Computed values

r2SCAN predicts that RhBiO3 (No. 63) has a hole mass (along a) of 1.0 m_e, a hole mass (along b) of 1.6 m_e and a hole mass (along c) of 3.3 m_e. r2SCAN+rVV10 gives ordered Mg0.5Hg0.5Te (No. 156) a hole mass (in the ab plane) of 0.56 m_e and a hole mass (along c) of 2.2 m_e. r2SCAN+rVV10 gives IrF4 (No. 14) a hole mass (along b) of 7.9 m_e and a hole mass (along c) of 10 m_e. r2SCAN predicts that Ta2SnSrO7 (No. 119) has a hole mass (in the ab plane) of 0.77 m_e.